Simulation summary

With one-shot HSE06 on r2SCAN+rVV10 orbitals and geometries, we obtain for a free-standing Hf₀.₅Zr₀.₅O₂ slab (parent phase: tetragonal P42/nmc, orientation: (101), cation layers: 5) (indexed using lattice parameters 3.6, 3.6 and 5.2 Å, alternating planes of hafnium and zirconium, uptake of 3 NH₃ per 45 Å² cell on each face) (remark: not checked against measurements; it may have no barrier to the lower form; some molecules are loosely bound and turn easily; sensitive to the arrangement of H; only metastable) a change in ionisation energy from the bare film (from the bulk band edge, mean of both faces) of -1.82 eV.

Calculations on a freestanding (001)-oriented monoclinic HfO₂ (P21/c) thin film with a thickness of 6 cation layers (with 2 adsorbed NH₃ per face in a 26 Å² surface unit cell) with one-shot HSE06 on r2SCAN+rVV10 orbitals and geometries (remark: not checked against measurements; sensitive to the arrangement of H) yield a change in ionisation energy from the bare film (from the bulk band edge, mean of both faces) of -3.23 eV.

Calculations on a free-standing ZrO₂ slab (parent phase: tetragonal P42/nmc, orientation: (001), cation layers: 8) (indexed in a 3.6 × 3.6 × 5.2 Å basis, double-sided H₂O adsorption, 2 per side per 26 Å² cell) with one-shot HSE06 on r2SCAN+rVV10 orbitals and geometries (remark: not checked against measurements; it may have no barrier to the lower form; sensitive to the arrangement of H; only metastable) yield a change in ionisation energy from the bare film (from the bulk band edge, mean of both faces) of -1.29 eV.